Simulation summary

Si(CH₃)(OC(CF₃)(CHC(CF₃)(O))) on a (0001)-oriented ruthenium surface by rev-vdW-DF2 => r_max(C–C), adsorbate-internal bonds 1.53 Å, d_max(C-F) within the adsorbate 1.38 Å
cyclo-C(CH₂CH₃)CH₂CH₂CH₂CH_ads at the Al/Ni-terminated NiAl(110) surface by rev-vdW-DF2 => r_max(C–C), adsorbate-internal bonds 1.54 Å
CH3CH2CH2CH3 adsorbed on Al-terminated θ-CuAl2(001) by rev-vdW-DF2 => r_max(C–C), adsorbate-internal bonds 1.53 Å
NiO(CH₂CHCH₂) on the (111) surface of nickel by rev-vdW-DF2 => r_max(C–C), adsorbate-internal bonds 1.49 Å, nickel–oxygen bond length in the adsorbate 1.85 Å
CH₂CH₂CH₂CH₂CH₂ ring adsorbed on the silicon-terminated (101̄1) face of hexagonal MoSi₂ by rev-vdW-DF2 => r_max(C–C), adsorbate-internal bonds 1.55 Å
CH₃C(CH₂)NCCHN adsorbed on the Al/Co-terminated CoAl(110) surface by rev-vdW-DF2 => r_max(C–C), adsorbate-internal bonds 1.51 Å, d_max(C-N) within the adsorbate 1.41 Å
Sc(Me-amd)Cp adsorbed on Al/Sc-terminated Al3Sc(111), Me-amd: N,N'-dimethylacetamidinate by rev-vdW-DF2 => r_max(C–C), adsorbate-internal bonds 1.50 Å
c-CH₂CH₂CH₂CH₂CHCH/Cu(111) by rev-vdW-DF2 => r_max(C–C), adsorbate-internal bonds 1.53 Å
cyclo[CH(SiI2)CHCHCHCH] adsorbed on Si-terminated ZrSi2(021) (axes c < a < b) by rev-vdW-DF2 (remark: some starts fell apart, so it may be short-lived) => r_max(C–C), adsorbate-internal bonds 1.55 Å
SiCl₃N(C(CH₃)(NCH(CH₃)₂))(CH(CH₃)₂) surface species on (110)-oriented, Co/Si-terminated CoSi₂ by rev-vdW-DF2 (remark: a lower, chelated state may have been missed) => r_max(C–C), adsorbate-internal bonds 1.53 Å, d_max(C-N) within the adsorbate 1.51 Å, nitrogen–silicon bond length in the adsorbate 1.72 Å, d_max(Si-Cl) within the adsorbate 2.09 Å
cyclo[CH(SiCl3)CHCHCHCH] adsorbed on Sc/Si-terminated ScSi(010) (axes c < a < b) by rev-vdW-DF2 (remark: some starts fell apart, so it may be short-lived) => r_max(C–C), adsorbate-internal bonds 1.51 Å
Al(hfac)(CH3) adsorbed on Rh(111), hfac: hexafluoroacetylacetonate by rev-vdW-DF2 => r_max(C–C), adsorbate-internal bonds 1.53 Å, d_max(C-F) within the adsorbate 1.36 Å
cyclo[CH(SiI)CHCHCHCH] adsorbate on the Ni-terminated δ-Ni₂Si(100) facet (axes b < a < c) by rev-vdW-DF2 => r_max(C–C), adsorbate-internal bonds 1.52 Å
Al(C₂H₅)₂Br/Al₃Ta(110) (Al-terminated) by rev-vdW-DF2 (remark: some starts fell apart, so it may be short-lived) => r_max(C–C), adsorbate-internal bonds 1.54 Å
Ti(N(CH3)2)(NH2)Cp adsorbed on N/Ti-terminated TiN(100) by rev-vdW-DF2 => r_max(C–C), adsorbate-internal bonds 1.44 Å
MoH2(cyclo[C(CH2CH2)CHCHCHCH])(EtCp) adsorbed on Mo(110) by rev-vdW-DF2 => r_max(C–C), adsorbate-internal bonds 1.55 Å